Simulation summary

With DFT (r2SCAN), we obtain for W on Hf's site next to interstitial H in HfZrO4 in Pc (net spin 1 μB at charge 0 and 2 μB at charge -1, in a metastable form at charge -1) a mass-weighted displacement ΔQ between the charge states (0/-1) of 4.66 amu^½ Å and a largest displacement of an atom between the charge states (0/-1) of 0.58 Å.

With r²SCAN+rVV10, we obtain for o-ZrO$_{2}$ (Pca2₁, polar) with 3.12% of O sites vacant and uncompensated ((111) film, in-plane strain -2% (biaxial), Zr$_{32}$O$_{62}$ cell, uniform P → −P path via the tetragonal structure) a mean travel of the anions relative to the cations of 0.655 Å and an effective charge of an anion over its travel of -1.98 e.

With HSE06-D3(BJ)//r²SCAN+rVV10, we obtain for the reaction CH3* + H* → CH4(g) (recombinative desorption) at two neighbouring top atoms (C-CH3 and C-H) on otherwise H-terminated C(111) diamond surface (simulation cell of area 0.88 nm²) (remark: its k-points omit Γ, so the gap may be too wide) a lowest unoccupied level of the slab (after the step, with any gaseous product gone, relative to vacuum) of -1.58 eV.

With HSE06 band edges on the r²SCAN+rVV10 line-up, we obtain for a shorted capacitor of monoclinic (P21/c) ZrO2 (001) between Ni(001) electrodes (8-cation-layer film on the polar-phase lattice, 2-fold axis a parallel to the polar phase's long axis, fcc Ni coherently strained to the film, sharp interfaces, monodomain) (remark: this method missed its lab check) an electron barrier (mean of both interfaces) of 1.48 eV and a hole barrier (mean of both interfaces) of 3.81 eV.

With r²SCAN on HSE06 geometries, we obtain for W on In's site in InGaZnO4 in P2/m (Ga and Zn ordered in rows, charge +2, spin 1/2, on the In site with 6 O at a mean 2.19 Å, about Ci symmetry, nucleus: Ga with 5 O at 1.86 to 2.11 Å, 3.64 Å from the atom with the most spin, mean of 2 alike) (remark: sensitive to the k-mesh) a quadrupole coupling eQVzz/h of ⁶⁹Ga of 20.6 MHz and a net spin on the atom (in its Voronoi cell) of 0.003 electrons.

With DFT (r2SCAN), we obtain for cleavage along the (0001) plane of Hf in No. 194 (interlayer spacing 2.52 Å at the cleavage plane) (remark: r2SCAN probably overstates the clean faces' magnetism) a traction (at a rigid opening of 0.15 Å) of 8.10 GPa, a traction (at a rigid opening of 0.3 Å) of 14.0 GPa, a traction (at a rigid opening of 0.45 Å) of 17.9 GPa, a traction (at a rigid opening of 0.6 Å) of 20.3 GPa, a traction (at a rigid opening of 0.8 Å) of 21.5 GPa and a traction (at a rigid opening of 1.05 Å) of 20.6 GPa.

With DFT (r2SCAN), we obtain for Y at the bcc Mo Σ9 (114)[1-10] symmetric tilt GB (solute swapped for a Mo atom 1.3 Å from the plane of the boundary, one per 0.84 nm² of boundary area) (remark: this method missed its lab check) a segregation energy from a substitutional site in bulk Mo (negative if bound) of -1.25 eV.

Calculations on an O atom (bonded to 2 In and 1 Ga at 1.79 to 2.14 Å) in amorphous In-Ga-Zn oxide (In:Ga:Zn = 4:1:1) (defect-free, quenched sample 7) with r²SCAN with semicore states (remark: such values missed their lab check; a learned potential made the glass) yield a quadrupole coupling C_Q of ¹⁷O of 5.40 MHz.

Calculations on free-standing 2H-WSe$_{2}$ monolayer with an adsorbed Nb atom with hybrid DFT (HSE06) (remark: the same atoms are lower as another defect; such values missed their lab check) yield a transition level above valence band (+2/+1) of -0.20 eV, a transition level below conduction band (+2/+1) of 2.28 eV, a transition level relative to the vacuum level (+2/+1) of -5.68 eV, a transition level above valence band (+1/0) of 0.98 eV, a transition level below conduction band (+1/0) of 1.10 eV and a transition level relative to the vacuum level (+1/0) of -4.50 eV.

Calculations on a surface Ni atom (bonded to 4 Si, and to Cl of the adsorbate; 0.2 Å above the adsorbate-free surface's top heavy atom) beside intact adsorbed AlMeCl2 on clean NiSi(010) surface (indexed in Pnma with b as the shortest axis) (at a coverage of 0.89/nm²) with r²SCAN on r²SCAN+rVV10 geometries (remark: the thin slab distorts; the surface is metastable, as it has a lower form; at best metastable, as a reacted form is lower) yield a Bader charge of Ni (ground state) of -0.32 e and a Bader charge of Ni (with the core hole, counting its charge) of 0.04 e.

With B3LYP-D4/C-PCM, we obtain for the third transition state in the aqueous cleavage of the Ti-N bond of TiF3-NHTi(OH)3 (a cluster model of the oxidised surface of a nitride of Ti) by H2O2 (keeping its O-O bond) (3 further explicit waters, etchant at 1 mol/L, a path on which the metal first binds the new group; at this point: H transfer) a Ti-N distance (bond to the leaving group) of 2.164 Å and a magnitude of the imaginary frequency of 607 cm-1.

With LAK ΔSCF on r²SCAN geometries, we obtain for an In atom (with a share of the trapped electrons; neighbours O at 2.13, 2.16, 2.23, 2.31 and 2.45 Å; nearest metal Ga at 2.72 Å; 1.86 Å from the defect) at an O vacancy (charge 0; the missing O was bonded to 2 In and 1 Ga; nearest metals Ga at 1.7 Å, In at 1.9 Å, In at 2.4 Å, In at 3.0 Å and Ga at 3.1 Å) in amorphous In-Ga oxide (In:Ga = 2:1) (remark: not checked against measurements; a learned potential made the glass) a core-level In 3d binding-energy shift (relative to its element's mean in the defect-free film) of -0.30 eV.

With harmonic transition-state theory on RPBE//rev-vdW-DF2, we obtain for the reaction SiH3N(CH3)2* → SiH2N(CH3)2* + H* on Si-terminated PtSi(011) (axes b < a < c) precovered with 17.7 Pt per nm² (1.58 nm² cell) (remark: an adsorbed state may be short-lived; it may split as it lands; the saddle has no imaginary mode on a rigid slab; may be too fast, as any rise to the separated fragments isn't counted) a log10 of the forward rate constant in s⁻¹ (200 °C) of 12.2, a log10 of the forward rate constant in s⁻¹ (300 °C) of 12.2 and a log10 of the forward rate constant in s⁻¹ (400 °C) of 12.2.

Calculations on an In atom (neighbours O at 2.05, 2.09, 2.14, 2.18, 2.23 and 2.26 Å; nearest metal In at 3.06 Å; 2.78 Å from the defect) at interstitial H (charge +1; as a hydroxyl; nearest metals Zn at 2.5 Å, In at 2.7 Å, In at 2.8 Å, In at 2.8 Å and In at 3.4 Å) in amorphous multicomponent oxide with In, Ga and Zn cations in a mole ratio of 10:1:1 with DFT (r2SCAN) (remark: not checked against measurements; a learned potential made the glass; without the cell's charged background, about 0.2 eV higher per unit of positive charge; with the core hole its sign may differ) yield an initial-state In 1s binding-energy shift (relative to its element's mean in the defect-free film) of -0.51 eV and an initial-state In 1s binding-energy shift (relative to the same atom without the defect) of 0.36 eV.

With DFT (r2SCAN), we obtain for Pd on In's site in InAl7N8 in Cm (an ordered alloy) a Bader charge of the Pd atom (defect charge +2) of 0.96 e, a Bader charge of the Pd atom (defect charge +1) of 0.84 e, a Bader charge of the Pd atom (defect charge 0) of 0.72 e, a Bader charge of the Pd atom (defect charge -1) of 0.51 e, a Bader charge of the Pd atom (defect charge -2) of 0.12 e and a Bader charge of the Pd atom (defect charge -3) of -0.37 e.

With binary-encounter-Bethe (BEB) theory on G0W0 levels//ωB97X-D3(BJ), we obtain for gaseous IrO2(OH)2 (name: dihydroxodioxoiridium) (remark: not checked against measurements) a total electron-impact ionization cross section at 10 eV of 0.0195 Å², a total electron-impact ionization cross section at 12 eV of 0.185 Å², a total electron-impact ionization cross section at 15 eV of 1.07 Å², a total electron-impact ionization cross section at 20 eV of 3.38 Å², a total electron-impact ionization cross section at 30 eV of 7.09 Å² and a total electron-impact ionization cross section at 50 eV of 10.7 Å².

Calculations on a Cl atom (in Cl3Hf; bonded to Hf, and to W of the surface) of the adsorbed product of the step HfCl4 → HfCl3* + Cl* on W(110)-(2×1) with 0.5 ML of O in threefold hollow sites (at a coverage of 0.88/nm²) with PBEsol ΔSCF on r²SCAN+rVV10 geometries (remark: its lab check passed, but had no case like this; the product may have lower forms) yield a core-level Cl 2p3/2 binding energy (from the Fermi level, calibrated to one measured line) of 199.30 eV.

With RPBE, we obtain for diffusion of the pair of substitutional Mo and a vacancy on Al sites in bulk CsCl-type IrAl (remark: not checked against measurements; not relaxed in its magnetic state) a migration barrier of 3.37 eV.

Calculations on lateral Cu diffusion within the coincidence-lattice interface of Rh(111) on N-terminated TiN(111) (16:13 surface unit cells, twist angle 13.9°, in-plane strain in TiN of -0.4% and -0.4%) with DFT (PBEsol) (remark: the same calculation in r2SCAN missed its lab check; an idealized interface) yield an activation energy including any defect formation (along [-101]) of 2.62 eV, an activation energy including any defect formation (along [1-21]) of 2.62 eV, an activation energy in the easiest direction minus the bulk's of -1.16 eV and an activation energy in the easiest direction minus the bulk's, plus the segregation energy of -1.64 eV.

With r²SCAN+rVV10, we obtain for single Sr atom on suspended single-layer 1T-TiS$_{2}$ with one V_S in the top face (transition state for permeation through the layer) a height above the sheet's mid-plane of -1.25 Å, a Bader charge of Sr of 1.51 e, a Hirshfeld moment of Sr of 0.01 μB, a net spin moment of 3.99 μB, a shortest Sr-S distance of 2.66 Å and a shortest Sr-Ti distance of 3.50 Å.

Calculations on monoclinic HfO$_{2}$, space group P21/c, doped with lutetium (6.25% of cation sites) and containing 1.56% compensating oxygen vacancies (in-plane cell vectors of the polar phase's (111) plane scaled by 0% biaxial strain, own orientation of lowest energy, one special quasi-random Hf$_{30}$Lu$_{2}$O$_{63}$ cell) with DFT (r2SCAN) (remark: not checked against measurements; the monoclinic phase is strongly distorted) yield an energy relative to the polar Pca21 film of 29.0 meV per formula unit.

With binary-encounter-Bethe (BEB) theory on Hartree-Fock orbitals with an ωB97M-V threshold, we obtain for gaseous SiMe(NH2)2 (name: diamido(methyl)silicon) (remark: this method missed its lab check) a peak total electron-impact ionization cross section of 11.5 Å².

Calculations on a B atom (in BF2; bonded to 2 F, and to 2 O of the surface) of reacted BF3 (split into BF2 (on Hf and O) and F (on Hf)) on clean m-HfO$_{2}$(001) (at a coverage of 0.95/nm²) with HSE06 ΔSCF on r²SCAN+rVV10 geometries (remark: not checked against measurements; the surface is metastable, as it has a lower form; other products may be lower) yield a core-level B 1s binding-energy shift (relative to B bonded to 3 F in gaseous BF3) of -3.73 eV.

Calculations on Sn interstitial migration in V$_{2}$AlC in No. 194 with RPBE on r²SCAN geometries (remark: not checked against measurements) yield a migration barrier (within the (001) plane) of 1.31 eV, a upper bound on the migration barrier (in all three dimensions) of 7.55 eV and a solution energy at the highest saddle (against bulk Sn) of 5.33 eV.